Calculated properties

| crystal | space group | theory | remark | result |
|---|---|---|---|---|
| monoclinic ordered PtCoSi₀.₅Ge₁.₅ | Pm, #6 | GGA-PBE | doubtful | DOS within ~0.2 eV of EF 0.242 states/eV per atom |
| tetragonal WGeSi | I4mm, #107 | GGA-PBEsol | - | ΔEf -0.21 eV per atom |